Within optB88-vdW//rev-vdW-DF2, the reaction Co(tmeda)Cl2* → Co(CH3N(CH3)CH2CHN(CH3)CH3)Cl2* + H* on Si-terminated CoSi2(111) (tmeda: tetramethylethylenediamine) (remark: this method puts whole depositions too far uphill; a bond is so stretched that an adsorbate may be little more than its pieces) is found to have a reaction energy relative to isolated adsorbed species, without coadsorbate interactions of -0.04 eV.